We ran PBE+D4 on orthorhombic AgLi₂F₃ in Immm, no. 71 (pressure: 4.5 GPa) and found that its reciprocal of the direction-averaged inverse hole effective mass is 1.356 m0.

We ran LAK on trigonal InScMn₂O₆ in P3̄m1, no. 164 (-3.6% biaxial strain parallel to (0001)) and found that its magnetic moment is 0.8 μB/atom.

When a 2D slab of InSe is calculated with LDA, the computed minimum direct energy gap is 2.044 eV.

We ran r2SCAN+rVV10 on trigonal VSe₂ in P3̄m1, no. 164 (remark: not the ground state) and found that its near-Fermi-level density of states (DOS, window half-width ≈ 0.2 eV) is 0.476 states/eV per atom, its electron spin polarization in an energy window around EF is 82.20 % and its largest on-site spin moment is 1.328 μB.